Calculated properties

Task: estimate the transition-state theory on r²SCAN+rVV10 result for the reaction O-H* + MoO2Br2 → O-MoO2Br* + HBr on β-Si3N4(0001) slab carrying 6.0 OH and 6.0 NH surface groups per nm² (1.50 nm² cell, gas at 10 Pa) (remark: this method missed its lab check on sticking probabilities; the slab has a lower form).
Answer: Arrhenius activation energy of the reaction from the adsorbed state (250 °C) 0.90 eV, log10 of the prefactor of the reaction from the adsorbed state in s⁻¹ (250 °C) 13.6, log10 of the rate constant of the reaction from the adsorbed state in s⁻¹ (250 °C) 4.9, log10 of the reverse rate constant in s⁻¹ (250 °C) 9.3 and log10 of the reaction probability per collision (250 °C) -5.9

Q: What does transition-state theory on ωB97M-V//r²SCAN+rVV10 give for the reaction Ru(chd)(CO)3 → Ru(chd)(CO)2* + CO (Ru(chd)(CO)3 = tricarbonyl(1,3-cyclohexadiene)ruthenium) at a full inhibitor layer of (dimethylamino)trimethylsilane (bound by SiMe3(NMe2) + H* → SiC3H9* + C2H7N; 0.7 per nm²) on methylated a-SiO2 representing SiOCH, with surface densities of 2.8 nm⁻² for Si-CH3 and 1.4 nm⁻² for OH (1.45 nm² cell, gas at 10 Pa) (remark: not checked against measurements; one patch of a glass that a learned potential made; the slab may have a lower form; with estimated vibrations)?
A: The Arrhenius activation energy of the reaction from the adsorbed state (250 °C) is 1.45 eV, the log10 of the rate constant of the reaction from the adsorbed state in s⁻¹ (250 °C) is -1.2 and the log10 of the reaction probability per collision (250 °C) is -13.7.

Q: What does transition-state theory on optB88-vdW//r²SCAN+rVV10 give for the reaction MeSH → SMe* + H* (by S-H scission; MeSH = methanethiol) on bare Ru(0001) (1.01 nm² cell, gas at 10 Pa) (remark: r2SCAN+rVV10 missed its lab check on sticking probabilities)?
A: The Arrhenius activation energy of the reaction from the adsorbed state (250 °C) is 0.18 eV, the log10 of the rate constant of the reaction from the adsorbed state in s⁻¹ (250 °C) is 10.8, the log10 of the reverse rate constant in s⁻¹ (250 °C) is -1.9 and the log10 of the reaction probability per collision (250 °C) is 0.0.

Task: estimate the transition-state theory on rev-vdW-DF2//r²SCAN+rVV10 result for the reaction Mo(cht)(CO)3 → C10H7MoO3* + H* (by C-H scission; Mo(cht)(CO)3 = tricarbonyl(cycloheptatriene)molybdenum) on bare Cu(111) (0.88 nm² cell, gas at 10 Pa) (remark: this method missed its lab check on sticking probabilities; crowded by its periodic images; the adsorbed molecule has a nearly broken bond).
Answer: Arrhenius activation energy of the reaction from the adsorbed state (250 °C) 0.61 eV and log10 of the rate constant of the reaction from the adsorbed state in s⁻¹ (250 °C) 7.5

Q: What does transition-state theory on rev-vdW-DF2//r²SCAN+rVV10 give for the reaction [C4H10O3P]* + Mo(cht)(CO)3 → [C4H10O3P]Mo(cht)(CO)2* + CO (Mo(cht)(CO)3 = tricarbonyl(cycloheptatriene)molybdenum) at a full inhibitor layer of butylphosphonic acid (bound by BuPO3H2 + OH* → PC4H10O3* + H2O; 5.4 per nm²) on amorphous Al2O3 with 7.2×10¹⁴ OH/cm² (1.11 nm² cell, gas at 10 Pa) (remark: not checked against measurements; a higher saddle may lie on the way; from a constrained structure, not a true saddle; one patch of a glass that a learned potential made; the reference layer relaxed to a lower form; the slab has a lower form; with estimated vibrations)?
A: The Arrhenius activation energy of the reaction from the adsorbed state (250 °C) is 2.95 eV, the log10 of the rate constant of the reaction from the adsorbed state in s⁻¹ (250 °C) is -16.6, the log10 of the reverse rate constant in s⁻¹ (250 °C) is 9.2 and the log10 of the reaction probability per collision (250 °C) is -29.3.

Q: What does transition-state theory on r²SCAN+rVV10 give for the reaction [C4H7O]* + Mo(NtBu)2(NMe2)2 → NMe2* + [C4H7O]Mo(NtBu)2(NMe2)* (Mo(NtBu)2(NMe2)2 = bis(tert-butylimido)bis(dimethylamido)molybdenum) at a full inhibitor layer of butanal (bound by butanal → C4H7O* + ½ H2; 4.0 per nm²) on clean W(110) (1.48 nm² cell, gas at 10 Pa) (remark: not checked against measurements; a higher saddle may lie on the way; the top may be a constrained point on the way into the layer; with estimated vibrations)?
A: The Arrhenius activation energy of the reaction from the adsorbed state (250 °C) is 3.43 eV, the log10 of the prefactor of the reaction from the adsorbed state in s⁻¹ (250 °C) is 9.3, the log10 of the rate constant of the reaction from the adsorbed state in s⁻¹ (250 °C) is -23.8, the log10 of the reverse rate constant in s⁻¹ (250 °C) is -1.5 and the log10 of the forward rate per site in s⁻¹, ignoring the reverse reaction (250 °C) is -33.4.

Q: What does transition-state theory on HSE06-D3(BJ)//r²SCAN+rVV10 give for the reaction Hf(NMe2)4 → HfC8H24N4(H)* (in which the surface's O-H bond parts, with what it took from the surface in brackets; Hf(NMe2)4 = tetrakis(dimethylamido)hafnium) at a full inhibitor layer of trimethoxy(propyl)silane (bound by Si(nPr)(OMe)3 + H* → SiC5H13O2* + CH4O; 2.5 per nm²) on amorphous HfO2 with 6.7×10¹⁴ OH/cm² (1.19 nm² cell, gas at 10 Pa) (remark: not checked against measurements; an unconfirmed saddle; one patch of a glass that a learned potential made; with estimated vibrations)?
A: The Arrhenius activation energy of the reaction from the adsorbed state (250 °C) is 1.24 eV, the log10 of the rate constant of the reaction from the adsorbed state in s⁻¹ (250 °C) is -2.0, the log10 of the reverse rate constant in s⁻¹ (250 °C) is 12.6 and the log10 of the forward rate per site in s⁻¹, ignoring the reverse reaction (250 °C) is -11.4.